Simulation summary

- trigonal magnesium orthosilicate in P-3m1, (0001) in-plane biaxial strain of +3%, no out-of-plane cell relaxation: r2SCAN+D3(BJ)-ATM strain-induced change in total energy 14.78 meV atom⁻¹, average in-plane stress (tensile positive) 7.120 GPa
- monoclinic Zr8AgAuIn2 in C2/m, +3% equibiaxial strain in (001): PET-MAD-S 1.6 (machine-learned potential) strain-induced change in total energy 1.570 meV atom⁻¹, average in-plane stress (tensile positive) 0.349 GPa
- SrCuO2 in Cmcm, -1% biaxial strain in the (010) plane: PET-OMAD-S (machine-learned potential) strain-induced change in total energy 1.406 meV atom⁻¹, average in-plane stress (tensile positive) -1.613 GPa
- trigonal Se in P3121, -2.25% biaxial strain in the (10-10) plane, other dimensions held: vdW-DF2 strain-induced change in total energy 6.215 meV atom⁻¹, average in-plane stress (tensile positive) -1.437 GPa